First-principles data

| compound | space group | functional | remark | result |
|---|---|---|---|---|
| monoclinic BaAsPN4 | Cc | GGA-PBEsol | - | harmonic mean of the directional hole effective masses 3.013 mₑ; Hill-averaged shear modulus GH 57.49 GPa; E_Hill 145.2 GPa; ν (Hill average) 0.262; aggregate compressional wave velocity VP 5.979 km/s |
| rhombohedral PbY2CdO6 | R3 | r²SCAN | doubtful | harmonic mean of the directional hole effective masses 2.567 mₑ |
| tetragonal Sn3MgO4 | I4mm | rVV10 | doubtful | harmonic mean of the directional hole effective masses 3.332 mₑ |
| orthorhombic ordered GaSBr0.5I0.5 | Pmm2 | MVS | doubtful | harmonic mean of the directional hole effective masses 0.508 mₑ |